1. dissociation step *CH2NH → *CH2 + *NH on the (110) facet of Mo: harmonic transition-state theory on r²SCAN+rVV10//rev-vdW-DF2 (remark: the same calculation in rev-vdW-DF2 missed its lab check on barriers) log10 of the forward rate constant in s⁻¹ (200 °C) 5.8, log10 of the forward rate constant in s⁻¹ (300 °C) 7.1, log10 of the forward rate constant in s⁻¹ (400 °C) 8.1, log10 of the backward rate constant in s⁻¹ (300 °C, per site at unit coverages) -4.4, log10 of the reaction probability per collision from the gas (300 °C) 0.0
2. the reaction CCH2CH2CHCCH2CHC* → CCH2CH2CCCH2CHC* + H* on Ir(211): harmonic transition-state theory on rev-vdW-DF2 (remark: this method missed its lab check on barriers) log10 of the forward rate constant in s⁻¹ (200 °C) 4.4, log10 of the forward rate constant in s⁻¹ (300 °C) 5.9, log10 of the forward rate constant in s⁻¹ (400 °C) 7.0, log10 of the backward rate constant in s⁻¹ (300 °C, per site at unit coverages) -1.1
3. CH3C(C)C(C)CH3* + O* → CH3C(C)C(C)CH2* + OH* on Ru(0001): harmonic transition-state theory on r²SCAN+rVV10//rev-vdW-DF2 (remark: the same calculation in rev-vdW-DF2 missed its lab check on barriers) log10 of the forward rate constant in s⁻¹ (200 °C, per site at unit coverages) -3.4, log10 of the forward rate constant in s⁻¹ (300 °C, per site at unit coverages) -0.6, log10 of the forward rate constant in s⁻¹ (400 °C, per site at unit coverages) 1.4, log10 of the backward rate constant in s⁻¹ (300 °C, per site at unit coverages) 4.5
4. CH2C(a) → CHC(a) + H(a) on NiSi(111)-Ni/Si: harmonic transition-state theory on RPBE//rev-vdW-DF2 log10 of the forward rate constant in s⁻¹ (200 °C) -2.3, log10 of the forward rate constant in s⁻¹ (300 °C) 0.5, log10 of the forward rate constant in s⁻¹ (400 °C) 2.4, log10 of the backward rate constant in s⁻¹ (300 °C, per site at unit coverages) 4.1
5. the reaction Rh(C2H4)2(acac)* → Rh(CH3C(O)CHC(CH2)O)(C2H4)2* + H* on Rh(111) precovered with 23.5 B per nm², 1.57 nm² cell, acac: acetylacetonate: harmonic transition-state theory on RPBE//rev-vdW-DF2 (remark: an adsorbed state may be short-lived; the layer has a lower arrangement that the search missed; the search may have missed a lower arrangement of the layer; the reactant is unbound in this method, so this means little) log10 of the forward rate constant in s⁻¹ (200 °C) 1.8, log10 of the forward rate constant in s⁻¹ (300 °C) 3.6, log10 of the forward rate constant in s⁻¹ (400 °C) 4.9
6. surface reaction CHCCH_ads → CHCC_ads + H_ads on tetragonal MoSi2(110) terminated by both Mo and Si atoms: harmonic transition-state theory on optB88-vdW//rev-vdW-DF2 (remark: the same calculation in rev-vdW-DF2 missed its lab check on barriers; a much lower path may exist) log10 of the forward rate constant in s⁻¹ (200 °C) -2.3, log10 of the forward rate constant in s⁻¹ (300 °C) 0.7, log10 of the forward rate constant in s⁻¹ (400 °C) 2.8, log10 of the backward rate constant in s⁻¹ (300 °C, per site at unit coverages) 6.1
7. AlH(CH3CH(CH3)O)* → AlH* + CH3CH(CH3)O* on the Al-terminated Al3Ti(110) surface: harmonic transition-state theory on rev-vdW-DF2 (remark: this method missed its lab check on barriers; the saddle has no imaginary mode on a rigid slab) log10 of the forward rate constant in s⁻¹ (200 °C) 7.1, log10 of the forward rate constant in s⁻¹ (300 °C) 8.0, log10 of the forward rate constant in s⁻¹ (400 °C) 8.7, log10 of the backward rate constant in s⁻¹ (300 °C, per site at unit coverages) 11.2
8. reaction W(OH)* + H* → W* + H2O* on Si-terminated tetragonal WSi2(112): harmonic transition-state theory on RPBE//rev-vdW-DF2 (remark: the saddle is only one stage's, and another may be higher; DFT didn't follow the whole path) log10 of the forward rate constant in s⁻¹ (200 °C, per site at unit coverages) -14.3, log10 of the forward rate constant in s⁻¹ (300 °C, per site at unit coverages) -9.6, log10 of the forward rate constant in s⁻¹ (400 °C, per site at unit coverages) -6.3, log10 of the backward rate constant in s⁻¹ (300 °C, per site at unit coverages) 10.3